Calculated properties

Calculations on a neutral vacant O site (Va_O) (site 1 of 2) in Mo2TlO2Cl7 in No. 2 (pure-element reservoirs, 24-atom supercell) with WC (remark: doubtful: it includes the strain energy of another functional's geometry) yield a formation energy of 3.7 eV.

With SOGGA, we obtain for a neutral Ta-on-Ir antisite defect (Ta_Ir) (site 1 of 2) in Ir6WTa in No. 123 (pure-element reservoirs, 32-atom supercell) (remark: doubtful: it includes the strain energy of another functional's geometry) a formation energy of 0.2 eV.

With DFT (PBEsol), we obtain for a neutral vacant La site (Va_La) (next to 4 Au and 3 Pt) in AuPt3La4 in No. 25 (pure-element reservoirs, 32-atom supercell) a formation energy of 2.8 eV.

Calculations on a neutral B interstitial in Pd2AuAg2In2 in C2/m (28-atom cell, from the pure elements) with DFT (PBEsol) yield a formation energy of 1.3 eV.

With MS-PBEl, we obtain for a neutral vacant F site (Va_F) in cubic CuKF3 (pure-element reservoirs, 40-atom supercell) (remark: doubtful: it includes the strain energy of another functional's geometry) a formation energy of 2.7 eV.

With r2SCAN+D3(BJ)-ATM, we obtain for a neutral vacant Ga site (Va_Ga) (site 2 of 2) in AlGa2N3 in No. 157 (pure-element reservoirs, 36-atom supercell) (remark: doubtful: it includes the strain energy of another functional's geometry) a formation energy of 7.6 eV.

Calculations on a neutral Ga-on-Si antisite defect (Ga_Si) (4-fold site) in Al4GaBa2Si3 in No. 115 (pure-element reservoirs, 40-atom supercell) with hybrid DFT (HSE06) (remark: doubtful: it includes the strain energy of another functional's geometry) yield a formation energy of -0.5 eV.

With hybrid DFT (HSE06), we obtain for a neutral C vacancy in V3C in Pmmn (32-atom cell, C-rich) (remark: doubtful: it includes the strain energy of another functional's geometry) a formation energy of 2.5 eV.

Calculations on a neutral Pd-on-Au antisite defect (Pd_Au) (8-fold site) in Au4PdSr in No. 187 (pure-element reservoirs, 36-atom supercell) with optB88-vdW (remark: doubtful: it includes the strain energy of another functional's geometry) yield a formation energy of -0.2 eV.

With TM, we obtain for a neutral C-on-N antisite defect (C_N) (next to 6 Nb) in Nb2Ta3C2N3 in No. 156 (pure-element reservoirs, 40-atom supercell) (remark: doubtful: it includes the strain energy of another functional's geometry) a formation energy of 2.1 eV.

With MS-B86bl, we obtain for a neutral vacant Zr site (Va_Zr) in V4ZrHf in No. 216 (pure-element reservoirs, 24-atom supercell) (remark: doubtful: it includes the strain energy of another functional's geometry) a formation energy of 3.8 eV.

With hybrid DFT (HSE06), we obtain for neutral interstitial N (N_i) in SnMo3Nb3Ge in No. 146 (pure-element reservoirs, 32-atom supercell) (remark: doubtful: it includes the strain energy of another functional's geometry) a formation energy of 0.8 eV.

Calculations on a neutral Sn-on-Si antisite defect (Sn_Si) (site 5 of 7) in SnGe4Si7 in No. 156 (pure-element reservoirs, 36-atom supercell) with PET-OMat-S (machine-learned potential) yield a formation energy of 0.2 eV.

With DFT (r2SCAN), we obtain for a neutral vacant O site (Va_O) (site 2 of 3) in La6NO5 in No. 12 (pure-element reservoirs, 36-atom supercell) a formation energy of 6.9 eV.

Calculations on a neutral vacant Ag site (Va_Ag) (site 3 of 3) in Ag3Pt2 in No. 10 (in the platinum-rich limit, using a cell of 30 atoms) with DFT (PBEsol) yield a formation energy of 1.2 eV.

Calculations on a neutral vacant N site (Va_N) (site 3 of 7) in Al3Sc4N7 in No. 8 (pure-element reservoirs, 42-atom supercell) with DFT (r2SCAN) yield a formation energy of 4.0 eV.

With DFT (LDA), we obtain for a neutral vacant Sn site (Va_Sn) (site 1 of 2) in SnGe5 in No. 8 (in the germanium-rich limit, using a cell of 36 atoms) (remark: doubtful: it includes the strain energy of another functional's geometry) a formation energy of 2.5 eV.

Calculations on a neutral native La interstitial (La_i) in PdLa3 in No. 63 (in the palladium-rich limit, using a cell of 24 atoms) with DFT (r2SCAN) yield a formation energy of 1.9 eV.

With SevenNet-0+D3(BJ) (machine-learned potential), we obtain for a neutral S-on-Sn antisite in 2H-SnS2 in P-3m1 (27-atom cell, S-rich) a formation energy of 1.5 eV.

With rVV10, we obtain for a neutral vacant Cl site (Va_Cl) (site 1 of 3) in Ru2Cl5I in No. 38 (pure-element reservoirs, 32-atom supercell) a formation energy of 2.5 eV.

With DFT (PBEsol), we obtain for a neutral Sn-on-Bi antisite defect (Sn_Bi) in BiSn2SbSe5 in No. 8 (pure-element reservoirs, 36-atom supercell) a formation energy of -0.2 eV.

With hybrid DFT (HSE06), we obtain for a neutral vacant Rb site (Va_Rb) (site 1 of 3) in BiRb3F6 in No. 146 (pure-element reservoirs, 30-atom supercell) a formation energy of 4.7 eV.

With DFT (LDA), we obtain for a neutral vacant Zr site (Va_Zr) in In9Zr2 in No. 147 (in the indium-rich limit, using a cell of 33 atoms) (remark: doubtful: it includes the strain energy of another functional's geometry) a formation energy of 0.5 eV.

With SevenNet-0 (machine-learned potential), we obtain for a neutral Ge vacancy (site 2 of 5) in Ti4GaGe7 in C2 (48-atom cell, from the pure elements) a formation energy of 0.3 eV.

Calculations on a neutral vacant As site (Va_As) (site 2 of 2) in HfMnAs2O8 in No. 119 (pure-element reservoirs, 36-atom supercell) with r2SCAN+rVV10 (remark: not the ground state; doubtful) yield a formation energy of 8.1 eV.

Calculations on a neutral In vacancy (7-fold site) in Co3In7 in Im-3m (40-atom cell, In-rich) with DFT (PBEsol) yield a formation energy of 1.2 eV.

Calculations on a neutral S-on-Te antisite defect (S_Te) (site 1 of 7) in W4STe7 in No. 156 (pure-element reservoirs, 36-atom supercell) with DFT (LDA) (remark: doubtful: it includes the strain energy of another functional's geometry) yield a formation energy of -1.1 eV.

With DFT (PBEsol), we obtain for neutral interstitial C (C_i) in Ru3TaSi2 in No. 123 (pure-element reservoirs, 24-atom supercell) a formation energy of -0.6 eV.

Calculations on a neutral Sr-on-Ba antisite defect (Sr_Ba) in Ba2SrNBi in No. 123 (pure-element reservoirs, 30-atom supercell) with DFT (PBEsol) yield a formation energy of -0.1 eV.

With DFT (PBEsol), we obtain for a neutral vacant As site (Va_As) (next to 1 Al and 3 In) in AlIn2As3 in No. 4 (pure-element reservoirs, 48-atom supercell) a formation energy of 2.7 eV.

With DFT (r2SCAN), we obtain for a neutral In-on-Ga antisite defect (In_Ga) (site 3 of 3) in Ga3In3AsSb5 in No. 156 (pure-element reservoirs, 36-atom supercell) a formation energy of -0.4 eV.

Calculations on a neutral vacant Pb site (Va_Pb) (site 1 of 2) in Pb2ScNaO6 in No. 146 (pure-element reservoirs, 30-atom supercell) with DFT (LDA) (remark: doubtful: it includes the strain energy of another functional's geometry) yield a formation energy of 8.4 eV.